methylated amorphous SiO2 as a model for SiOCH, with 2.8 Si–CH3 nm⁻² and 1.4 OH nm⁻², reaction [C4H10O3P]* + Ru(PhEt)(Et-chd) → [C4H10O3P]Ru(PhEt)* + Et-chd (Ru(PhEt)(Et-chd) = (1-ethyl-1,4-cyclohexadiene)(ethylbenzene)ruthenium) at a full inhibitor layer of butylphosphonic acid (bound by BuPO3H2 + OH* → PC4H10O3* + H2O; 0.7 per nm²), A = 1.45 nm², P = 10 Pa
functional: transition-state theory on HSE06-D3(BJ)//r2SCAN+rVV10
remark: not checked against measurements; from a constrained structure, not a true saddle; one patch of a glass that a learned potential made; the constraint may raise the top; the products lie above the transition state; the slab may have a lower form; with estimated vibrations
log10(r_net / s⁻¹) per site at 150 °C, competing reactions neglected: -25.7
log10(r_net / s⁻¹) per site at 250 °C, competing reactions neglected: -21.2
log10(r_net / s⁻¹) per site at 350 °C, competing reactions neglected: -18.2

TiN(100) (clean surface), reaction Mo(CO)6 → Mo(CO)5* + CO* at a full inhibitor layer of aniline (bound by aniline → C6H6N* + ½ H2; 4.5 per nm²), less one molecule per cell,, A = 1.78 nm², P = 10 Pa
functional: transition-state theory on optB88-vdW//r2SCAN+rVV10
remark: not checked against measurements; its electronic state is in doubt; the product can fall back, so it assumes a further step that takes 1 s; with estimated vibrations
log10(r_net / s⁻¹) per site at 150 °C, competing reactions neglected: -17.5
log10(r_net / s⁻¹) per site at 250 °C, competing reactions neglected: -17.2
log10(r_net / s⁻¹) per site at 350 °C, competing reactions neglected: -17.0

O-precovered W(110) (θ = 0.5 ML, threefold hollows, 2×1 structure), reaction MoO2Cl2 → MoOCl2* + O* at a full inhibitor layer of aniline (bound by aniline → C6H6N* + ½ H2; 3.5 per nm²), A = 1.70 nm², P = 10 Pa
functional: transition-state theory on optB88-vdW//r2SCAN+rVV10
remark: not checked against measurements; from a constrained structure, not a true saddle; the product can fall back, so it assumes a further step that takes 1 s; the top may be a constrained point on the way into the layer; with estimated vibrations
log10(r_net / s⁻¹) per site at 250 °C, competing reactions neglected: -11.6
log10(r_net / s⁻¹) per site at 400 °C, competing reactions neglected: -12.1
log10(r_net / s⁻¹) per site at 550 °C, competing reactions neglected: -12.4

hydroxylated monoclinic HfO2(-111), with 2.3 terminal OH and 2.3 bridging OH per nm², reaction O-H* + HfCp(NMe2)3 → O-Hf(NMe2)3* + CpH (HfCp(NMe2)3 = (cyclopentadienyl)tris(dimethylamido)hafnium), 1.31 nm² cell, gas at 10 Pa
functional: transition-state theory on optB88-vdW//r2SCAN+rVV10
remark: r2SCAN+rVV10 missed its lab check on sticking probabilities; a lower path may exist; with estimated vibrations
log10(r_net / s⁻¹) per site at 150 °C, competing reactions neglected: 0.8
log10(r_net / s⁻¹) per site at 250 °C, competing reactions neglected: -0.2
log10(r_net / s⁻¹) per site at 350 °C, competing reactions neglected: -0.8
log10(r_net / s⁻¹) per site at 450 °C, competing reactions neglected: -1.3